First-principles data

Task: estimate the DD-r²SCAN result for a gold–bismuth defect pair (Au(Si)–Bi(Si)) in Si (net spin 0 μB at charge 0 and 1 μB at charge -1) (remark: the spin is unsure).
Answer: trap level E_t − E_v (1-/0) 0.69 eV and trap depth E_c − E_t (1-/0) 0.46 eV

Task: estimate the DD-r²SCAN result for a gallium–hydrogen defect pair (Ga(Al)–H(i)) in α-Al2O3 (net spin 0 μB at charge +1 and 1 μB at charge 0, in a metastable form at charge 0) (remark: one charge is never the lowest (negative U)).
Answer: trap level E_t − E_v (0/1+) 8.15 eV and trap depth E_c − E_t (0/1+) 2.00 eV